Within r²SCAN, Na3Gd3Hg2O8 [C2/m, monoclinic] is found to have a shear modulus μ of 28 GPa and a Young's modulus E of 72 GPa.
Ni3PdZn2B2 [Cm, monoclinic] (spin polarization neglected) was studied in r²SCAN, where its shear modulus μ equals 70 GPa and its Young's modulus E equals 188 GPa.